PET-OMAD-S (machine-learned potential) predicts that MoPAs (space group Cmc21, #36) has an arithmetic mean of the Voigt and Reuss shear moduli of 96.28 GPa, a Young's modulus E in the Hill approximation of 241.8 GPa, a Poisson's ratio (Hill) of 0.256, a longitudinal wave velocity of the polycrystalline aggregate of 6.370 km s⁻¹, a transverse sound velocity v_t of the polycrystalline aggregate of 3.650 km s⁻¹ and a θ_D from elastic constants of 484.6 K. PET-OMat-S (machine-learned potential) predicts that AgNi (space group P4/mmm, #123) has an average volume per atom of 14 Å3/atom.